Calculated properties

Crystal & Case & Theory & Remark & ¹⁷O QCC (C_Q) [MHz] & Asymmetry parameter of the nuclear quadrupole interaction \\
\hline
amorphous InGaZnO4 & O atom (of a hydroxyl; neighbours Zn at 2.05 Å (which has 4 O), Zn at 2.09 Å (5 O), In at 2.28 Å (6 O); H at 0.971 Å; 0.97 Å from the defect) at interstitial H (charge +1; as a hydroxyl; nearest metals Zn at 2.3 Å, Zn at 2.3 Å, Zn at 2.5 Å, In at 2.6 Å and Ga at 2.9 Å) & r2SCAN & such values missed their lab check; a learned potential made the glass & -5.69 & 0.24 \\